r²SCAN predicts that Rb2U3NpO12 (R-3m) has a U-projected spin moment magnitude from a calculation with spin-orbit coupling of 0.52 Bohr magnetons, a Np-projected spin moment magnitude from a calculation with spin-orbit coupling of 0.96 Bohr magnetons and a total spin moment M_spin with spin–orbit coupling (SOC) of 0.82 μB per formula unit.